Task: estimate the r2SCAN+rVV10+SOC result for C10H9BrClNO2 (P21) (remark: doubtful).
Answer: m_h* (harmonic average over directions) 3.865 m_e

Task: estimate the PET-OMAD-S (machine-learned potential) result for Si (Pm-3m) (started as R-3m) (remark: doubtful: it includes the strain energy of another functional's geometry).
Answer: total-energy difference E − E_Pm3̄m -1.02 meV atom⁻¹

Q: What does hybrid DFT (HSE06) give for CeIrAl₄Ga₂ (P4/mmm) (in the unit cell of CeIrAl₄Si₂)?
A: The computed bandgap is 0.00 eV.

Task: estimate the DFT (PBEsol) result for In2PbFeCl6 (R-3) (-2.4% uniaxial strain along [11-20], other dimensions held) (remark: doubtful).
Answer: electronic DOS in a window of about ±0.2 eV centered on the Fermi energy 0.744 states/eV per atom

Task: estimate the DFT (PBEsol) result for BST50 (Fm3̄m).
Answer: atomic volume 12.3 A^3/atom

Task: estimate the r2SCAN+D3(BJ) result for AlSnTe₃ (P3̄1m).
Answer: atomic volume 32.2 A^3/atom

Q: What does DFT (r2SCAN) give for RhCo₃Ni₂Pt₆ (I4/mmm) (remark: doubtful)?
A: The shear modulus (VRH average) is 108.1 GPa, the aggregate Young's modulus Y (VRH) is 280.6 GPa, the elastic constant C11 is 339.4 GPa, the elastic constant C12 is 196.8 GPa, the elastic constant C13 is 173.0 GPa and the elastic constant C33 is 319.9 GPa.

Q: What does DFT (r2SCAN) give for Mo₂CrTiN₄ (P3̄m1)?
A: The compression modulus is 344 GPa.

Q: What does hybrid DFT (HSE06) give for WInO₄ (P3̄m1)?
A: The density is 5.287 g/cc, the mean NN distance is 1.903 angstrom, the a-axis length is 5.895 angstrom, the unit-cell parameter c is 7.571 angstrom and the avg. NN distance at the W site (4 neighbors) is 1.776 angstrom.

Q: What does r2SCAN+rVV10 give for Tl₃MnCl₅ (I4/mcm)?
A: The computed bandgap is 3.08 eV.

Q: What does DFT (r2SCAN) give for CaAlBSnO₆ (R3) (remark: doubtful)?
A: The m_h* (harmonic average over directions) is 1.787 m_e.

Task: estimate the TASK result for Pb3O4 (P42/mbc).
Answer: computed E_g (direct) 2.090 eV